First-principles data

compound	case	theory	remark	ΔE_f per adsorbate at θ = 10.9 nm⁻² (ref. H₂O(g), CH₄(g), H₂(g)) [eV]
Ir(100) slab with a HCOO adsorbate layer	supercell area of 1.19 nm²	r2SCAN+rVV10//rev-vdW-DF2	a forced packing, past saturation	2.26